At the GGA-PBEsol level, tetragonal MnCo5Ga2 (I4/mmm, tetragonal) ((110)-plane biaxial strain: +2%) shows a lattice strain perpendicular to the (110) planes of -2.622 %.
According to GGA-PBEsol, trigonal Ca3Ga3Si2SbO14 (P321, trigonal) (ε_biax = +3% in the (0001) plane, all other strains zero) has an energy difference ΔE with respect to the unstrained lattice of 14.22 meV/atom and a mean in-plane stress (negative in compression) of 6.179 GPa.
According to DFT-LDA, Cd3ZnS4 (R-3m) (remark: doubtful: it includes the strain energy of another functional's geometry) has a formation energy of -0.63 eV/atom.
According to rev-vdW-DF2, monoclinic Mo3ReSe4Te4 (Pm, monoclinic) (+1% strain along [010], no Poisson relaxation) has an electronic DOS in a window of about ±0.4 eV centered on the Fermi energy of 0.294 states/eV per atom, an energy difference ΔE with respect to the unstrained lattice of 1.030 meV/atom and a uniaxial tensile stress (negative in compression) of 1.299 GPa.
According to GGA-PBEsol, tetragonal ZrVCu2Pb4 (P4mm, tetragonal) has an electronic DOS in a window of about ±0.2 eV centered on the Fermi energy of 0.665 states/eV per atom, a spin polarisation near the Fermi level of 23.69 %, an elastic tensor component C11 of 111.7 GPa, an elastic tensor component C12 of 59.59 GPa, an elastic tensor component C13 of 63.15 GPa and an elastic tensor component C33 of 120.0 GPa.
At the SevenNet-l3i5 (machine-learned potential) level, hexagonal GaBr2I (P63/mmc, hexagonal) shows a formation energy of -0.40 eV/atom.
According to PET-OMat-S (machine-learned potential), cubic Hf3TaN (Pm-3m, cubic) has a longitudinal wave speed cL in a polycrystal of 4.600 km/s, a S-wave velocity of the polycrystalline material of 2.612 km/s and an elastic Debye temperature θD of 332.4 K.
According to GAM, monoclinic In4Pd6SnPb (C2/m, monoclinic) has an electronic DOS in a window of about ±0.4 eV centered on the Fermi energy of 0.307 states/eV per atom.
At the PBEsol+D3 level, monoclinic Si2H2Cl4 (P21/c, monoclinic) (remark: doubtful) shows a directionally averaged hole effective mass (harmonic mean) of 2.071 m₀.
At the SOGGA level, hexagonal ScFeSb (P63mc, hexagonal) (collinear AFM, moments changing sign from one (0001) plane to the next) shows an electronic DOS in a window of about ±0.4 eV centered on the Fermi energy of 1.020 states/eV per atom, a largest local spin magnetic moment μ_spin of 0.000 μ_B and a ΔE relative to the FM-initialized calculation of 55.60 meV per Fe atom.
According to PET-OMat-S (machine-learned potential), Li4Ba2SrCaP4 (C2/m) (+0.75% uniaxial strain along [100]) has an energy difference ΔE with respect to the unstrained lattice of 0.205 meV/atom and a uniaxial tensile stress (negative in compression) of 0.386 GPa.
At the HSE06 hybrid DFT level, monoclinic Pb2CdSn3S6 (C2/m, monoclinic) (uniaxially strained by -3% along [100]) shows a calculated bandgap energy of 0.38 eV.
According to GGA-PBEsol, IrCo3Ag (R3m) has a spin polarisation near the Fermi level of -33.47 % and a largest local spin magnetic moment μ_spin of 1.681 μ_B.
According to r²SCAN+SOC, rhombohedral Ta5C3P2 (R-3m, rhombohedral) has a formation energy of -0.80 eV/atom.
According to HSE06 hybrid DFT, rhombohedral Pb4SnSe5 (R-3m, rhombohedral) has a calculated Eg (direct) of 0.564 eV.
At the PBEsol+D3(BJ) level, trigonal Ca3Mg2Au2P4 (P-3m1, trigonal) (+1.2% shear, axes [0001] and [1-100]) shows a calculated bandgap energy of 0.00 eV.